First-principles data

When FePt [P4/mmm] (L1_0 ordered structure) is calculated with GGA-PBEsol, the Bader charge of Pt (on the site beside 8 Fe and 4 Pt) is -0.63 e, the Bader charge of Fe (on the site beside 8 Pt and 4 Fe) is 0.63 e, the atomic magnetic moment of Pt is 0.33 μB and the atomic magnetic moment of Fe is 2.84 μB.

When the gas-phase dissociative ionization e⁻ + TeMe(OSiMe3) → TeMe + OSiMe3⁺ (rearranged) + 2 e⁻ is calculated with ωB97M-V//ωB97X-D3(BJ) (remark: not checked against measurements), the thermochemical threshold energy at 0 K is 8.67 eV.

When CaAu2 [Imma] is calculated with r²SCAN + SOC (remark: not checked against measurements), the Fermi surface area summed over both spins is 19.0 Å⁻², the mean Fermi velocity is 8.75 ×10⁵ m/s and the density of states at the Fermi level is 0.315 states/(eV atom).

When the gas-phase dissociative electron attachment e⁻ + AlCl2(iPr-amd) → AlCl2 + iPr-amd⁻ (iPr-amd: N,N'-diisopropylacetamidinato) is calculated with PBE0-D3(BJ)//ωB97X-D3(BJ) (remark: not checked against measurements), the thermochemical threshold energy at 0 K is 3.52 eV.

When one impact of a neutral 25 eV Ne atom on two-dimensional MoS2 monolayer (incident along the normal, aimed at a point 0.1 Å from the highest Mo atom, on a line that passes 1.77 Å from S at the top and 1.80 Å from S at the top, slab at 0 K, at the moment of the greatest force on the projectile) is calculated with r²SCAN (remark: not checked against measurements; one trajectory, not a mean), the potential energy (relative to the slab at rest and the projectile far away) is 18.93 eV.

When the etch step (*Si)GeH3 → *SiH + GeH2(g) (GeH2 leaving; once the site has reacted with 2 H2) on Si0.5Ge0.5(100)-(2×1), with one H on each dimer atom (at the Ge that starts bonded to H at 1.53, H at 1.53, H at 1.54 and Si at 2.40 Å, whose 1.53 Å bond breaks, whose 2.40 Å bond breaks, 1.22 nm² cell) is calculated with HSE06-D3(BJ)//r²SCAN+rVV10 with a ωB97M-V cluster correction (remark: r2SCAN+rVV10 missed its lab check on barriers; a lower path may exist; one random arrangement of the alloy; the products lie above the transition state; the saddle covers only part of the step), the activation barrier is 1.51 eV and the overall barrier (largest rise from any state to a later one, desorption included) is 1.83 eV.

We ran harmonic transition-state theory on rev-vdW-DF2 on SiF3CH3* → CH3* + SiF3* on the Si-terminated HfSi(210) surface (b < c < a) (remark: this method missed its lab check on barriers) and found that its log10 of the forward rate constant in s⁻¹ (200 °C) is 2.0, its log10 of the forward rate constant in s⁻¹ (300 °C) is 3.6, its log10 of the forward rate constant in s⁻¹ (400 °C) is 4.8, its log10 of the backward rate constant in s⁻¹ (300 °C, per site at unit coverages) is 5.6 and its log10 of the reaction probability per collision from the gas (300 °C) is -7.8.

When an O atom (neighbours Ga at 1.86 Å (which has 3 O), In at 2.01 Å (4 O), In at 2.15 Å (5 O); 2.48 Å from the defect) at an O vacancy holding one H (charge +1; as H on metal; the missing O was bonded to 2 In, 1 Ga and 1 Zn; nearest metals Ga at 1.9 Å, In at 2.3 Å, Zn at 2.5 Å, In at 2.7 Å and In at 3.9 Å) in amorphous In-Ga-Zn oxide (In:Ga:Zn = 4:1:1) is calculated with r²SCAN (remark: not checked against measurements; a learned potential made the glass; without the cell's charged background, about 0.2 eV higher per unit of positive charge; with the core hole its sign may differ), the initial-state O 1s binding-energy shift (relative to its element's mean in the defect-free film) is 0.42 eV and the initial-state O 1s binding-energy shift (relative to the same atom without the defect) is 0.59 eV.

We ran r²SCAN+rVV10 on the etch step *Al + *OH + HF(g) → *Al-F + H2O(g) (HF turning OH into H2O; once the site has reacted with 1 HF) on bare amorphous Al2O3 (at a site with one Al that starts bonded to O at 1.78, O at 1.79, O at 1.86, O at 1.89 and O at 1.89 Å, 1.11 nm² cell) (remark: one patch of a glass that a learned potential made) and found that its highest occupied level of the slab (before the step, relative to vacuum) is -7.47 eV and its lowest unoccupied level of the slab (before the step, relative to vacuum) is -3.07 eV.

When MoO2I* → MoOI* + O* on Mo(110) precovered with 6.2 O/nm² (supercell area of 1.12 nm²) is calculated with harmonic transition-state theory on optB88-vdW//rev-vdW-DF2 (remark: the same calculation in rev-vdW-DF2 missed its lab check on clean surfaces' barriers; the layer rearranges into a higher form than its reference, and a lower one may exist), the log10 of the forward rate constant in s⁻¹ (200 °C) is 8.3, the log10 of the forward rate constant in s⁻¹ (300 °C) is 9.1 and the log10 of the forward rate constant in s⁻¹ (400 °C) is 9.7.

When interstitial Ag in Mo2C [Pbcn] is calculated with r²SCAN (remark: not checked against measurements), the solution energy (against bulk Ag) is 6.92 eV.

We ran r²SCAN on Cu at the Al position (Cu(Al)) in PtAl2 [Fm-3m] and found that its Bader charge of Cu is 0.15 e, its magnetic moment of Cu is 0 μB, its relaxation volume is -2.4 Å³, its shortest Cu-Pt distance is 2.57 Å and its shortest Cu-Al distance is 2.92 Å.